Computed values

With HSE, we obtain for interstitial silver (Ag_i) in alpha-Al2O3 (charge +2, spin 1/2, about Ci symmetry, nucleus: Al with 6 O at 1.79 to 2.10 Å, 2.3 Å from the atom with the most spin, mean of 2 alike) (remark: the isotropic part lacks core polarization) a ²⁷Al isotropic hyperfine coupling constant of -11.6 MHz and a ²⁷Al anisotropic hyperfine constant b (A∥ = a + 2b) of -0.33 MHz. Calculations on the gallium-carbon pair (Ga_Al–C_N) in wurtzite AlN (charge 0, spin 1/2, about C1 symmetry, nucleus: Al with 3 N at 1.88 to 1.91 Å and 1 C at 1.94 Å, 1.94 Å from the atom with the most spin) with DD-PBE0 on HSE06 geometries (remark: the isotropic part lacks core polarization) yield a ²⁷Al isotropic hyperfine coupling constant of -19.9 MHz and a ²⁷Al anisotropic hyperfine constant b (A∥ = a + 2b) of 2.92 MHz.